DFT results

* SrMgZnSi2 in I-4m2: SCAN atomic volume 20 A^3/atom
* Mo4Si2CN in P-3m1: DFT (PBEsol) formation enthalpy -0.2 eV per atom
* AuGeP in P3m1, trigonal: SOGGA atomic volume 17 A^3/atom
* BiPbO2F in P2_1/m, monoclinic: DFT (PBEsol) arithmetic mean of the Voigt and Reuss shear moduli 17.20 GPa, polycrystalline Young's modulus (Hill) 46.67 GPa, Voigt-Reuss-Hill Poisson ratio ν_VRH 0.356, aggregate compressional wave velocity VP 3.000 km s⁻¹, transverse elastic wave velocity in the polycrystal 1.417 km s⁻¹
* AgIrCaBaN in Imma, orthorhombic, -1% equibiaxial strain in (001): HSE06 hybrid DFT calculated electronic band gap 0.0 eV
* CsSrInCl6 in P312: DFT (PBEsol) C33 12.26 GPa, C44 5.68 GPa, Voigt-Reuss-Hill Poisson ratio ν_VRH 0.346, aggregate compressional wave velocity VP 2.599 km s⁻¹, transverse elastic wave velocity in the polycrystal 1.262 km s⁻¹, Debye characteristic temperature from elastic data 127.7 K
* ScPb2TaO6 in Amm2: HSE06 hybrid DFT calculated lowest direct band-gap energy E_dir 3.951 eV
* W3TaC2N2 in P3m1, trigonal: DFT (PBEsol) formation enthalpy -0.4 eV per atom
* FeNaCs2Cl6 double perovskite in Fm-3m, cubic, +1.5% [001]/[110] shear strain: mBEEF magnetic moment 0.5 μB per atom
* ordered CdS0.2Te0.8 in Imm2, orthorhombic: r2SCAN meta-GGA (remark: doubtful) static dielectric constant 11
* AuInSn in F-43m: DFT (PBEsol) bulk resistivity at room temperature 11 micro-ohm cm
* ordered K0.5Rb1.5AgSb in Pm, monoclinic: r2SCAN+D4 (remark: doubtful: it includes the strain energy of another functional's geometry) energy of mixing ΔE_mix (reference states: Rb2AgSb and K2AgSb, both in space group Cmcm) 2.755 meV atom⁻¹
* CdBaTe2 in I-4m2, tetragonal: SevenNet-l3i5 (machine-learned potential) formation enthalpy -1.1 eV per atom
* AsSeCl in P3m1, trigonal, -1.5% equibiaxial strain in (0001): rVV10 strain-induced change in total energy 3.342 meV atom⁻¹, mean in-plane stress (negative in compression) -1.480 GPa
* TiSnS2Se2 in P1: r2SCAN meta-GGA electronic DOS in a window of about ±0.4 eV centered on the Fermi energy 0.215 states/eV per atom
* ordered GaAs0.25P0.25Sb0.5 in I-4, tetragonal, [100] axis strained uniaxially by +0.5%: B3LYP atomic volume 26 A^3/atom
* CuRbCs4O2Se in P4/mmm, tetragonal: HSE06 hybrid DFT (remark: doubtful: it includes the strain energy of another functional's geometry) formation enthalpy -1.0 eV per atom
* YHBr2 in P63/mmc, -1.2% biaxial strain in the (0001) plane: r2SCAN+D3(BJ) strain-induced change in total energy 2.542 meV atom⁻¹, mean in-plane stress (negative in compression) -1.568 GPa
* PbCaAg2Br6 in R3, rhombohedral: DFT (PBEsol) static dielectric constant 12
* PbTl2Cl6 in P-3m1, trigonal: mBEEF atomic volume 31 A^3/atom
* K4SiGeAs4 in I222: HSE06 hybrid DFT atomic volume 31 A^3/atom
* Nb2MoHfGe2 in I4mm, tetragonal: PET-MAD-S 1.6 (machine-learned potential) softest optical mode frequency at q = 0 (negative if unstable) 83.16 cm⁻¹
* ordered In0.5Ga1.5CuO3 in C2/m, monoclinic: DFT (PBEsol) atomic volume 12 A^3/atom
* CsRbLi2I4 in Imm2, -1% biaxial strain in the (100) plane: r2SCAN meta-GGA longest Cs bond length in the first coordination shell 4.773 Å, εzz (z normal to the (100) plane) 0.767 %